Simulation summary

H_i close to the Ge(001)–GeO2 boundary, 1.9 Å from interface 2 in a-GeO2, bonded to 1 O for q = +1 and to 1 Ge for q = -1
functional: HISS
remark: one site in one model; one charge is only metastable; its rebonding leaves an atom further out short of a bond; the same calculation in HSE06 missed its lab check
ε(+1/-1) − E_VBM, Ge: 0.98 eV